Simulation summary

At the DFT (r2SCAN) level, the (101) Mg5Au4Ge surface in P4/mmm, No. 123 (9.5 Å film) shows a mean NN distance of 2.766 Å, a distance between the top and bottom atomic planes of the slab of 9.077 Å and a smallest interatomic separation of 2.712 Å.